Task: estimate the r2SCAN+rVV10 result for a Br atom (in BrGa; bonded to Ga) of reacted GaBr3 (split into BrGa (on Cu) and 2 × Br (on Cu)) on bare Cu(111) (coverage 1.14 per nm²) (remark: other products may be lower).
Answer: bond length Br-Ga 2.26 Å and height above the adsorbate-free surface's top heavy atom 4.1 Å